DFT results

B3LYP-D4/C-PCM with no outer waters gives [CuI(H2O)4]+ in aqueous media (square pyramidal, doublet) a Cu–I bond distance of 2.626 angstrom, a r_min(Cu–O_water) of 2.012 angstrom and a longest Cu–OH2 bond length of 2.253 angstrom.